a free-standing (001) film of 6 cation layers cut from monoclinic (P21/c) Hf0.5Zr0.5O2 (Hf and Zr in alternate planes, 2×1 cell, bare, doped with 1 Zn for Hf and 1 O vacancy per 53 Å² cell, dopants in the outermost cation layer at the face with the lower vacuum level before doping) was studied in r²SCAN on r²SCAN+rVV10 geometries (remark: the same calculation in r2SCAN+rVV10 missed its lab check), where its zinc segregation energy relative to the mid-slab position, negative values favorable equals -1.738 eV per Zn.